Calculated properties

crystal  symmetry  method  centroid of the Cu-projected phonon DOS [1/cm]  centroid of the Ga-projected phonon DOS [1/cm]  centroid of the Si-projected phonon DOS [1/cm]  centroid of the Se-projected phonon DOS [1/cm]
tetragonal CuGaSiSe4  I-4  r2SCAN  118  174  359  155